DFT results

| crystal | symmetry | case | theory | remark | result |
|---|---|---|---|---|---|
| Ba2Bi | I4/mmm | - | r2SCAN+rVV10 | - | mass per unit volume 6.04 g/cm³; formation energy with respect to competing phases 20 meV per atom; cohesive energy 3.34 eV atom⁻¹; DOS at the Fermi level 0.41 per eV per atom |
| Ti3CN2 | I4/mmm | (110) face | r2SCAN meta-GGA | - | surface energy 1.59 J m⁻² |
| FeCoP | F-43m | (100) face | r2SCAN meta-GGA | - | surface energy 1.52 J m⁻² |
| GaZr2SiTe2 | P-4m2 | - | r2SCAN meta-GGA | - | ΔH_f -0.82 eV atom⁻¹ |
| LiSrAlN2 | P21/c | - | r2SCAN meta-GGA | - | shear elastic modulus 64 GPa; Young's modulus E 156 GPa |
| MnFeAl3Si | Amm2 | (100) face | r2SCAN meta-GGA | may be polar | surface energy 1.62 J m⁻² |
| Cs6RhPd23Te12 | Immm | (001) surface | RPBE | - | surface energy 0.14 J m⁻² |
| RhPdZnBi | Cmcm | (010) surface | DFT (PBEsol) | - | surface energy 0.61 J m⁻² |
| Rb2Ag17 | Fmmm | - | r2SCAN+rVV10 | - | mass per unit volume 7.11 g/cm³; formation energy with respect to competing phases 43 meV per atom; cohesive energy 2.88 eV atom⁻¹; DOS at the Fermi level 0.28 per eV per atom |
| MnCoNiGe | P21/m | - | r2SCAN meta-GGA | - | ΔH_f -0.26 eV atom⁻¹ |
| Pt2AuAl | P4/mbm | - | r2SCAN meta-GGA | - | shear elastic modulus 82 GPa; Young's modulus E 216 GPa |
| HfZr3Fe6Al2 | P3m1 | - | r2SCAN meta-GGA | - | shear elastic modulus 84 GPa; Young's modulus E 208 GPa |
| Sr3AlP3 | P63/m | - | r2SCAN meta-GGA | - | atomic volume 30.1 Å³/atom |
| BaAgCuTe2 | Pnma | H_i center | the study of a defect (r2SCAN, against HSE06's band edges) | - | defect formation energy E_f (E_F at midgap, most favorable chemical potentials) 1.64 eV |
| ScNi3Cu2 | P213 | - | r2SCAN meta-GGA | - | mass per unit volume 7.73 g/cm³; formation energy with respect to competing phases 7 meV per atom; cohesive energy 4.56 eV atom⁻¹; DOS at the Fermi level 0.49 per eV per atom |
| Ba11PbBi8W4O36 | P1 | element: O, temperature: 1200, vacancies: 2 | PET-MAD corrected by r2SCAN, by classical dynamics | from a line fitted to a curved Arrhenius plot | E_a for O diffusion (2% O-site vacancies, DFT-corrected MLIP-MD) 0.93 eV |